First-principles data

Formula; Case; Functional; Result
Ti-doped antipolar orthorhombic Pbca HfO2 with 6.25% of the cation sites occupied by Ti; epitaxially strained to the (111) plane of the polar phase at -1% biaxial strain, in its own lowest-energy orientation, single Hf30Ti2O64 SQS; r²SCAN+rVV10; "V per cation 32.29 Å^3; half the trace of the in-plane stress tensor (tensile positive) -3.1 GPa"
antipolar Pbca phase of ZrO2 with 3.12% of the cations replaced by Y, another 3.12% by Sc and 1.56% of the O atoms removed for charge compensation; fully relaxed Zr30YScO63 supercell, one special quasi-random structure; r²SCAN+rVV10; V per cation 33.86 Å^3